Crystal  Symmetry  System  Functional  Ionization energy [eV]
ordered GaP$_{0.5}$As$_{0.5}$(11$\bar{2}$0) surface  P3m1, #156  3.9 Å film  DFT (PBE)  5.65